Simulation summary

[Cr(C₃H₄N₂)₂(H₂O)₄]³⁺(aq), octahedral, quartet, ligand bound by 2 ring N, protonated at ring N ×2; ligand, in any protonation state: pyrazole / ωB97M-V/SMD//B3LYP-D4 with no outer waters / HOMO energy level (E_HOMO): -10.171 eV / lowest unoccupied molecular orbital (LUMO) energy (state may be diffuse): -0.341 eV / Gibbs energy of solvation in a continuum solvent: -1700.6 kJ/mol / electric dipole moment with respect to the center of mass: 15.58 D
[Sr(C₃H₂O₄)(OH)(H₂O)₅]⁻ in aqueous solution, roughly dodecahedral, singlet, ligand bound by 2 carboxyl O; ligand, in any protonation state: malonate / ωB97M-V/SMD//B3LYP-D4 with no outer waters / HOMO energy level (E_HOMO): -9.603 eV / lowest unoccupied molecular orbital (LUMO) energy (state may be diffuse): 0.482 eV / Gibbs energy of solvation in a continuum solvent: -363.8 kJ/mol / electric dipole moment with respect to the center of mass: 22.54 D
aqueous [Sn(C10H12N2O8)(H2O)2], square antiprismatic, singlet, ligand bound by 2 amine N and 4 carboxyl O; ligand, in any protonation state: ethylenediaminetetraacetate / ωB97M-V/SMD//B3LYP-D4 with no outer waters / HOMO energy level (E_HOMO): -10.119 eV / lowest unoccupied molecular orbital (LUMO) energy (state may be diffuse): 0.093 eV / Gibbs energy of solvation in a continuum solvent: -214.7 kJ/mol / electric dipole moment: 6.25 D
water-solvated [Mn(NO₃)₂(H₂O)₄] complex, pentagonal bipyramidal, sextet, ligand bound by 3 O; ligand, in any protonation state: nitrate / ωB97M-V/SMD//B3LYP-D4 with no outer waters / HOMO energy level (E_HOMO): -9.813 eV / lowest unoccupied molecular orbital (LUMO) energy (state may be diffuse): 0.589 eV / Gibbs energy of solvation in a continuum solvent: -140.5 kJ/mol / electric dipole moment: 1.52 D
aqueous [Zn(C₆H₁₅NO₃)(H₂O)₂]²⁺ ion, distorted octahedral, singlet, ligand bound by 3 alcohol OH and 1 amine N, protonated at coordinated alcohol O ×3; ligand, in any protonation state: triethanolamine / ωB97M-V/SMD//B3LYP-D4 with no outer waters / HOMO energy level (E_HOMO): -10.072 eV / lowest unoccupied molecular orbital (LUMO) energy (state may be diffuse): 0.339 eV / Gibbs energy of solvation in a continuum solvent: -796.3 kJ/mol / electric dipole moment with respect to the center of mass: 6.63 D